Simulation summary

An O atom (bonded to 2 In, 1 Ga and 1 Zn; 3.70 Å from the defect) at interstitial H (charge +1; as a hydroxyl; nearest metals Ga at 2.3 Å, In at 2.5 Å, In at 2.8 Å, In at 3.1 Å and Zn at 3.2 Å) in a-InGaZnO4 obtained at a quenching rate of 3 K ps⁻¹ was studied in LAK on r2SCAN geometries (remark: such values missed their lab check; a learned potential made the glass), where its quadrupole coupling C_Q of ¹⁷O equals -3.50 MHz.